IrPtZn4Ge2 (P-6m2, No. 187) was studied in DFT (r2SCAN) (remark: metallic, and in good metals electrons carry most of the heat), where its Pugh's ratio B/G equals 3.21, its longitudinal sound velocity equals 4.36 km/s, its transverse speed of sound equals 2.05 km/s, its Debye velocity equals 2.30 km/s, its Debye temp. equals 274 K and its κ_L,min equals 0.75 W/m-K. Er2(C2O4)(HPO3)2·4H2O (P-1, No. 2) was studied in DFT (r2SCAN), where its Pugh's ratio B/G equals 1.93, its longitudinal sound velocity equals 4.95 km/s, its transverse speed of sound equals 2.74 km/s, its Debye velocity equals 3.06 km/s, its Debye temp. equals 421 K and its κ_L,min equals 1.2 W/m-K. Within DFT (r2SCAN), AuNbS2 (P-6m2, No. 187) is found to have a Pugh's ratio B/G of 2.36, a longitudinal sound velocity of 4.79 km/s, a transverse speed of sound of 2.49 km/s, a Debye velocity of 2.79 km/s, a Debye temp. of 313 K and a κ_L,min of 0.77 W/m-K. Within r2SCAN+U, SrMnAsO6 (P312) (remark: metallic, and in good metals electrons carry most of the heat) is found to have a Pugh's ratio B/G of 2.63, a longitudinal sound velocity of 6.15 km/s, a transverse speed of sound of 3.09 km/s, a Debye velocity of 3.46 km/s, a Debye temp. of 443 K and a κ_L,min of 1.3 W/m-K. LaAuBi2 (P4/nmm, No. 129) was studied in r2SCAN+rVV10 (remark: metallic, and in good metals electrons carry most of the heat), where its Pugh's ratio B/G equals 2.82, its longitudinal sound velocity equals 2.94 km/s, its transverse speed of sound equals 1.44 km/s, its Debye velocity equals 1.62 km/s, its Debye temp. equals 159 K and its κ_L,min equals 0.35 W/m-K. BaSrFe4O8 (Cmc2_1, No. 36) was studied in r2SCAN+U, where its Pugh's ratio B/G equals 2.19, its longitudinal sound velocity equals 5.13 km/s, its transverse speed of sound equals 2.73 km/s, its Debye velocity equals 3.05 km/s, its Debye temp. equals 370 K and its κ_L,min equals 0.98 W/m-K. Within DFT (r2SCAN), Sr3MoN4 (Pbca, No. 61) is found to have a Pugh's ratio B/G of 2.11, a longitudinal sound velocity of 4.87 km/s, a transverse speed of sound of 2.63 km/s, a Debye velocity of 2.93 km/s, a Debye temp. of 330 K and a κ_L,min of 0.81 W/m-K. Ag2CdSiS4 (Pmn21) was studied in DFT (r2SCAN), where its Pugh's ratio B/G equals 3.75, its longitudinal sound velocity equals 4.27 km/s, its transverse speed of sound equals 1.89 km/s, its Debye velocity equals 2.14 km/s, its Debye temp. equals 226 K and its κ_L,min equals 0.57 W/m-K.